[HSE06] Rb2CuAuC4 [Pmmm]: mean distance from Au to its 2 nearest neighbours = 1.971 Å
[r2SCAN] CsKAuSb [P21/m]: mean distance from Au to its 2 nearest neighbours = 2.657 Å
[r2SCAN] Ag5AuO4 [C2/m]: mean distance from Au to its 2 nearest neighbours = 1.986 Å, mean distance from Ag to its 2 nearest neighbours = 2.039 Å